DFT results

| compound | space group | theory | result |
|---|---|---|---|
| Mg3Hg3S4Se2 | P3m1 | DFT-PBEsol | elastic constant C44 13.56 GPa; Poisson's ratio (Hill average) 0.374; longitudinal speed of sound in a polycrystal 3.746 km/s; transverse speed of sound in a polycrystal 1.682 km/s; elastic Debye temperature 193.0 K |
| Cd₃S₈Zn₅ | P3m1 | PET-OMat-S (machine-learned potential) | elastic constant C44 21.65 GPa; Poisson's ratio (Hill average) 0.317; longitudinal speed of sound in a polycrystal 4.705 km/s; transverse speed of sound in a polycrystal 2.434 km/s; elastic Debye temperature 288.0 K |
| Al₅AsP₃Sb | R3m | PET-OMat-S (machine-learned potential) | elastic constant C44 33.90 GPa; Poisson's ratio (Hill average) 0.269; Vickers hardness (empirical estimate) 5.682 GPa; longitudinal speed of sound in a polycrystal 6.239 km/s; transverse speed of sound in a polycrystal 3.506 km/s; elastic Debye temperature 408.2 K |
| Cd₃Mg₂S₄Te | R3m | MACE-MPA-0 (machine-learned potential) | elastic constant C44 12.29 GPa; Poisson's ratio (Hill average) 0.355; longitudinal speed of sound in a polycrystal 4.108 km/s; transverse speed of sound in a polycrystal 1.947 km/s; elastic Debye temperature 216.6 K |